Calculated properties

Compound  Case  Functional  Remark  Result
amorphous InGaO_x (In/Ga = 2/1)  Ga atom (bonded to 6 O; 3.67 Å from the defect) at an O vacancy holding one H (charge -1; as H on metal; the missing O was bonded to 2 In and 2 Ga; nearest metals In at 1.9 Å, Ga at 1.9 Å, Ga at 2.1 Å, In at 2.6 Å and Ga at 3.5 Å)  HSE06 on r2SCAN geometries  such values missed their lab check; a learned potential made the glass; metals trap two of the electrons, and in HSE06 such forms are almost never as stable as charge +1; the sign means little, as η is near 1  ⁷¹Ga quadrupole coupling C_Q (eQV_zz/h) -16.6 MHz
amorphous indium gallium zinc oxide with an atomic ratio of In:Ga:Zn = 1:3:6  Ga atom (bonded to 4 O at 1.84 to 1.87 Å), pristine structure from quench run 7  r2SCAN with semicore states  such values missed their lab check; a learned potential made the glass  ⁷¹Ga quadrupole coupling C_Q (eQV_zz/h) 17.2 MHz
amorphous In-Ga-Zn oxide (In:Ga:Zn = 2:3:1)  Ga atom (bonded to 5 O at 1.88 to 1.99 Å), defect-free, quenched sample 5  r2SCAN with semicore states  such values missed their lab check; a learned potential made the glass  ⁷¹Ga quadrupole coupling C_Q (eQV_zz/h) 21.3 MHz
amorphous Ga2O3  Ga atom (bonded to 5 O at 1.84 to 2.25 Å), defect-free, quenched sample 6  LAK on r2SCAN geometries  such values missed their lab check; a learned potential made the glass  ⁷¹Ga quadrupole coupling C_Q (eQV_zz/h) -12.3 MHz
amorphous InGaO_x (In/Ga = 1/5)  Ga atom (bonded to 4 O; 2.66 Å from the defect) at an O vacancy holding one H (charge +1; as H on metal; the missing O was bonded to 4 Ga; nearest metals Ga at 1.9 Å, Ga at 2.1 Å, Ga at 2.5 Å, Ga at 2.7 Å and Ga at 3.0 Å)  LAK on r2SCAN geometries  such values missed their lab check; a learned potential made the glass; the structure isn't a minimum in HSE06; includes a lasting rearrangement of the glass  ⁷¹Ga quadrupole coupling C_Q (eQV_zz/h) -12.9 MHz
amorphous indium gallium zinc oxide with an atomic ratio of In:Ga:Zn = 1:4:1  Ga atom (with a share of the trapped electrons; neighbours O at 1.88, 1.94, 1.96 and 2.03 Å; nearest metal Ga at 2.57 Å; 4.29 Å from the defect) at interstitial H (charge -1; as a hydroxyl; nearest metals Ga at 2.4 Å, In at 2.4 Å, Ga at 2.5 Å, Zn at 2.6 Å and Ga at 2.7 Å)  DFT (r2SCAN)  such values missed their lab check; a learned potential made the glass; metals trap two of the electrons, and in HSE06 such forms are almost never as stable as charge +1  ⁷¹Ga quadrupole coupling C_Q (eQV_zz/h) 10.3 MHz; ηQ 0.40
amorphous Ga-Zn oxide (Ga:Zn = 5:1)  Ga atom (bonded to 4 O; 3.86 Å from the defect) at interstitial H (charge -1; as H on metal; nearest metals Ga at 1.6 Å, Zn at 2.0 Å, Ga at 3.1 Å, Zn at 3.1 Å and Zn at 3.2 Å)  LAK on r2SCAN geometries  such values missed their lab check; a learned potential made the glass; usually not the lowest form at this charge; includes a lasting rearrangement of the glass  ⁷¹Ga quadrupole coupling C_Q (eQV_zz/h) 22.8 MHz
amorphous InGaO_x (In/Ga = 1/2)  Ga atom (bonded to 4 O; 2.88 Å from the defect) at an O vacancy (charge 0; the missing O was bonded to 3 Ga; nearest metals Ga at 1.6 Å, Ga at 1.7 Å, Ga at 2.3 Å, Ga at 2.9 Å and Ga at 3.1 Å)  LAK on r2SCAN geometries  such values missed their lab check; a learned potential made the glass  ⁷¹Ga quadrupole coupling C_Q (eQV_zz/h) -19.8 MHz
amorphous GaZnO_x (Ga/Zn = 1/1)  Ga atom (bonded to 4 O; 3.08 Å from the defect) at an O vacancy holding two H (charge 0; as two H on metals; the missing O was bonded to 2 Ga and 1 Zn; nearest metals Ga at 1.7 Å, Ga at 2.9 Å, Ga at 3.1 Å, Zn at 3.6 Å and Ga at 3.7 Å)  HSE06 on r2SCAN geometries  such values missed their lab check; a learned potential made the glass; includes a lasting rearrangement of the glass  ⁷¹Ga quadrupole coupling C_Q (eQV_zz/h) -16.0 MHz
amorphous GaZnO_x (Ga/Zn = 2/1)  Ga atom (bonded to 4 O; 2.90 Å from the defect) at interstitial H (charge +1; as a hydroxyl; nearest metals Zn at 2.3 Å, Ga at 2.4 Å, Ga at 2.9 Å, Zn at 3.0 Å and Ga at 3.1 Å)  DFT (r2SCAN)  such values missed their lab check; a learned potential made the glass; includes a lasting rearrangement of the glass  ⁷¹Ga quadrupole coupling C_Q (eQV_zz/h) 15.8 MHz; ηQ 0.64
amorphous In-Ga-Zn oxide (In:Ga:Zn = 1:3:2)  Ga atom (bonded to 4 O at 1.80 to 1.91 Å), defect-free, quenched sample 8  LAK on r2SCAN geometries  such values missed their lab check; a learned potential made the glass  ⁷¹Ga quadrupole coupling C_Q (eQV_zz/h) 21.4 MHz
amorphous InGaO_x (In/Ga = 1/1)  Ga atom (bonded to 4 O at 1.83 to 1.88 Å) (the higher in coupling of 2 such), pristine structure from quench run 6  LAK on r2SCAN geometries  such values missed their lab check; a learned potential made the glass  ⁷¹Ga quadrupole coupling C_Q (eQV_zz/h) 26.2 MHz
amorphous indium gallium zinc oxide with an atomic ratio of In:Ga:Zn = 3:1:1  Ga atom (bonded to 5 O at 1.85 to 2.01 Å), pristine structure from quench run 8  LAK on r2SCAN geometries  such values missed their lab check; a learned potential made the glass; the sign means little, as η is near 1  ⁷¹Ga quadrupole coupling C_Q (eQV_zz/h) 22.5 MHz
amorphous Ga-Zn oxide (Ga:Zn = 1:2)  Ga atom (bonded to 3 O and 1 H; to 4 O without the defect; 1.74 Å from the defect) at an O vacancy holding one H (charge +1; as H on metal; the missing O was bonded to 3 Ga; nearest metals Ga at 1.8 Å, Ga at 1.9 Å, Ga at 2.5 Å, Zn at 3.4 Å and Zn at 3.6 Å)  HSE06 on r2SCAN geometries  such values missed their lab check; a learned potential made the glass; includes a lasting rearrangement of the glass  ⁷¹Ga quadrupole coupling C_Q (eQV_zz/h) 33.0 MHz
amorphous InGaZnO4 (cooled at 3 K/ps)  Ga atom (bonded to 4 O at 1.81 to 1.88 Å) (the 3rd highest in coupling of 3 such), defect-free, quenched sample 6  LAK on r2SCAN geometries  such values missed their lab check; a learned potential made the glass  ⁷¹Ga quadrupole coupling C_Q (eQV_zz/h) -15.3 MHz